In3Al6B2C (space group C2/m, no. 12) | GGA-PBEsol (remark: doubtful: the cell and its end members may not have kept one structure) | energy of mixing from InAl2C and InAl2B in the R-3m structure: 19.73 meV/atom